Calculated properties

- stepped W(110) surface with a single Sn adatom at a close-packed step: DFT-PBEsol (remark: the same calculation in r2SCAN+rVV10 missed its lab check on metal adatoms) E_ads at the step foot (vs. free atom, negative = bound) -5.465 eV
- individual Ti adatom at the Os(0001) B-step with triangular microfacets: RPBE (remark: the same calculation in r2SCAN+rVV10 missed its lab check on metal adatoms) E_ads at the step foot (vs. free atom, negative = bound) -6.072 eV
- stepped Cu(100) surface with a single Sb adatom at a close-packed step: RPBE (remark: not checked against measurements) E_ads at the step foot (vs. free atom, negative = bound) -3.304 eV
- individual Cr adatom at the Ru(0001) B-step with triangular microfacets: DFT-PBEsol (remark: the same calculation in r2SCAN+rVV10 missed its lab check on metal adatoms; functionals disagree on its spin) E_ads at the step foot (vs. free atom, negative = bound) -4.137 eV
- individual Ag adatom at the Mg(0001) B-step with triangular microfacets: DFT-PBEsol (remark: the same calculation in r2SCAN+rVV10 missed its lab check on metal adatoms; the adatom is metastable, as it's lower once it enters or rearranges the surface) E_ads at the step foot (vs. free atom, negative = bound) -3.097 eV
- stepped Mo(110) surface with a single Sn adatom at a close-packed step: RPBE (remark: the same calculation in r2SCAN+rVV10 missed its lab check on metal adatoms) E_ads at the step foot (vs. free atom, negative = bound) -4.476 eV
- individual Ni adatom at the Rh(111) B-step with triangular microfacets: r2SCAN+rVV10 (remark: this method missed its lab check on metal adatoms; the slab's magnetism may be an artefact) E_ads at the step foot (vs. free atom, negative = bound) -4.526 eV
- single ruthenium adatom at an A-type step, with its square microfacet, on Au(111): RPBE (remark: the same calculation in r2SCAN+rVV10 missed its lab check on metal adatoms; the adatom is metastable, as it's lower once it enters or rearranges the surface) E_ads at the step foot (vs. free atom, negative = bound) -3.410 eV
- single zinc adatom at an A-type step, with its square microfacet, on Pd(111): DFT-PBEsol (remark: the same calculation in r2SCAN+rVV10 missed its lab check on metal adatoms) E_ads at the step foot (vs. free atom, negative = bound) -2.980 eV
- individual In adatom at the Zn(0001) B-step with triangular microfacets: r2SCAN+rVV10 (remark: this method missed its lab check on metal adatoms) E_ads at the step foot (vs. free atom, negative = bound) -2.675 eV
- single hafnium adatom at an A-type step, with its square microfacet, on Pt(111): RPBE (remark: the same calculation in r2SCAN+rVV10 missed its lab check on metal adatoms; the adatom is metastable, as it's lower once it enters or rearranges the surface) E_ads at the step foot (vs. free atom, negative = bound) -8.713 eV
- single antimony adatom at an A-type step, with its square microfacet, on Re(0001): r2SCAN+rVV10 (remark: not checked against measurements) E_ads at the step foot (vs. free atom, negative = bound) -5.566 eV